DFT results

DFT (r2SCAN) predicts that a free-standing 0.63 nm diameter [001] nanowire of WSi₂ [I4/mmm, tetragonal] (18 atoms per repeat, as W6Si12) has a broken-bond fraction of the ideal bulk-truncated structure (bulk bonds ≤ 3.13 Å) of 33 % and a proportion of under-coordinated atoms in the unrelaxed, as-cut geometry of 100 %.
transition-state theory on optB88-vdW//r²SCAN+rVV10 gives the reaction C4H7O2* + H* → nPrCOOH at a full inhibitor layer of butanoic acid (bound by nPrCOOH + NH2* → C4H7O2* + NH3; 4.3 per nm²) on a-Si₃N₄ with 4.3 NH₂/nm² and 4.3 NH/nm² (1.16 nm² cell) (remark: r2SCAN+rVV10 missed its lab check on layers' densities and losses; a higher saddle may lie on the way; its edge-sharing tetrahedra may be unusually reactive; one patch of a glass that a learned potential made; the loss may only thin the layer; the slab has a lower form; with estimated vibrations) a log10 of the net rate per site in s⁻¹ at 150 °C, ignoring competing reactions of -33.2, a log10 of the net rate per site in s⁻¹ at 250 °C, ignoring competing reactions of -23.5, a log10 of the net rate per site in s⁻¹ at 350 °C, ignoring competing reactions of -16.9 and a log10 of the net rate per site in s⁻¹ at 450 °C, ignoring competing reactions of -12.2.
DFT (r2SCAN) predicts that interstitial Rh in monoclinic HfO2 [P21/c] (charge -1, atom: O with 1 Rh at 2.02 Å and 3 Hf at 2.10 to 2.19 Å, 2.0 Å from the defect) has a ground-state Bader charge of O of -1.21 e and a Bader charge difference Δq of O (defective minus pristine crystal) of 0.08 e.
B3LYP-D4/C-PCM gives OH⁻ attack on a SiH₂(GeH₃)-GeH₃ cluster representing SiGe with Si–Ge bond rupture in aqueous medium (3 further explicit waters, etchant at 1 mol/L, associative path) (remark: this method missed its lab check; ωB97M-V's barriers for Ge and SiGe are far above those from measured etch rates) a free energy difference at 25 °C between the two points that fix the ωB97M-V barrier (upper minus lower) of 64.2 kJ mol⁻¹.
hybrid DFT (HSE06) gives the Oᵢ-Oᵢ associate in 4H-SiC (4H polytype, charge -1, spin 1/2, about C1 symmetry, nucleus: C with 4 Si at 1.84 to 2.00 Å and 1 O at 2.10 Å, with the most spin) (remark: this charge is never the stable one) a ¹³C isotropic hyperfine parameter a_iso of 82.2 MHz, a ¹³C anisotropic hyperfine parameter b (A∥ = a + 2b) of 38.7 MHz, a site spin magnetisation (Voronoi-cell integration) of 0.376 electrons, a site-projected net spin of s character (PAW sphere) of 0.018 electrons and a p contribution to the site's PAW-sphere spin magnetisation of 0.217 electrons.
r²SCAN+rVV10 gives HF-treated amorphous InGaZnO₄ (bare before treatment, 7.7 HF/nm² adsorbed) (1.16 nm² cell) (remark: a rebuilt layer, which a real surface needn't reach; one patch of a glass that a learned potential made) a mean net atomic charge (Bader) before modification, surface In that gains 1 added F neighbors of 1.94 e, an avg. Bader partial charge, surface In carrying 1 added F, after modification of 2.03 e, an initial mean bond distance to back-bonded O neighbours, intact bonds, for surface In that takes up 1 added F of 2.156 angstrom and a mean d(In–O) of intact back bonds, post-modification, surface In with 1 added F of 2.187 angstrom.
DFT-PBEsol gives the Si atom adsorbed on the mixed Si–Ta termination of CuAl₂-type Ta₂Si(101) (ideal cut, lowest-energy termination) (remark: not checked against measurements; this ideal face wouldn't be stable in equilibrium) an E_f,eff (300 °C, stoichiometric bulk reference) of -1.30 eV.
transition-state theory on optB88-vdW//r²SCAN+rVV10 gives the reaction MoOCl4 → MoOCl3* + Cl* at a full inhibitor layer of acetic acid (bound by AcOH → C2H3O2* + ½ H2; 7.4 per nm²), less one molecule per cell, on W(110) (clean surface) (1.48 nm² cell, gas at 10 Pa) (remark: not checked against measurements; a product has no bond to the surface, and might desorb; each molecule is taken to wait as the bound ion; the adsorbed precursor is ionized, so this holds only at about one per cell; the inhibitors move aside, over an unknown barrier; the product can fall back, so it assumes a further step that takes 1 s; the top may be a constrained point on the way into the layer; with estimated vibrations) a log10 of the net rate per site in s⁻¹ at 250 °C, ignoring competing reactions of -7.6, a log10 of the net rate per site in s⁻¹ at 400 °C, ignoring competing reactions of -6.2 and a log10 of the net rate per site in s⁻¹ at 550 °C, ignoring competing reactions of -5.5.